BaYbPI (R3m, No. 160)
functional: PBE
CBM effective mass: 0.48 m0

WMoS4 (R3m, No. 160), +2.4% biaxial strain in the (0001) plane
functional: r2SCAN+rVV10
CBM effective mass: 0.60 m0

BaTeF6 (Fdd2, No. 43), +2% uniaxial strain along [010], other dimensions held
functional: r2SCAN
remark: doubtful
CBM effective mass: 3.79 m0

Sn3SiO8 (Cmmm, No. 65), +2% uniaxial strain along [001]
functional: PW91
remark: doubtful: the gap is so narrow that the bands may be inverted
CBM effective mass: 0.15 m0

Si5GeN8 (Pm), +3% biaxial strain in the (001) plane
functional: PBEsol
CBM effective mass: 0.46 m0

YLuO3 (R32, No. 155), +2% biaxial strain in the (11-20) plane
functional: SCAN
CBM effective mass: 0.42 m0

Pb2ZrHfO6 (P4mm), +1% biaxial strain in the (001) plane
functional: PBE
CBM effective mass: 0.34 m0

natrite (sodium carbonate), +3% biaxial strain in the (001) plane
functional: LDA
CBM effective mass: 0.61 m0

Li2IBr (P4/mmm, No. 123)
functional: revPBE
CBM effective mass: 0.35 m0

Ta2O5 (Pmm2), -1.5% uniaxial strain along [100], other dimensions held
functional: PBE
CBM effective mass: 0.57 m0

Cs2TlBiF6 (Fm-3m)
functional: PBE
CBM effective mass: 0.43 m0

BaCaTi2O6 (P4/mmm), +3% biaxial strain in the (110) plane
functional: r2SCAN
CBM effective mass: 0.64 m0

Pb2ZrSnO6 (P4mm), -1.2% uniaxial strain along [001]
functional: PBE
CBM effective mass: 0.34 m0

18R-zinc sulfide (R3m, No. 160), +1% uniaxial strain along [0001]
functional: WC
CBM effective mass: 0.17 m0
experiment: unstrained ZnS (phase not stated): electron mass 0.28 m_e (at Γ)

BaCdAsF (P4/nmm, No. 129), +3% uniaxial strain along [001], other dimensions held
functional: PBEsol
CBM effective mass: 0.25 m0

Zn2SSe (P3m1, No. 156)
functional: MS2
CBM effective mass: 0.16 m0